Computed values

formula, symmetry, system, experiment, functional, calculated band gap [eV]
W2MoS6, Cm, "sheet, 2 layers", -, PBE+D3(BJ), 1.3
orthorhombic Al2 As1 Ga1 P2, Imm2, -, -, HSE06@PBE, 2.1
monoclinic S2 Ta1 Te2 Ti1, C2/m, -, -, PBE+D3(BJ), 0.0
orthorhombic ordered AlP0.5Sb0.5, Pmn2_1, -, -, DFT (PBE), 0.5
SnSi5, P3m1, "(11-20) surface, 4.0 Å film, hydrogen-capped", -, revPBE, 2.2
HfZrSi2O8, I-4, -, -, PBE0@PBE, 7.1
trigonal Cd1 O1 S5 Zn5, P3m1, -, -, hybrid DFT (HSE06), 1.8
cubic aluminum nitride, Fm-3m, "(110) slab, 12.9 Å thick", "bulk AlN (wurtzite, P63mc): band gap 6.28 eV (300 K)", PBE0@PBE, 3.1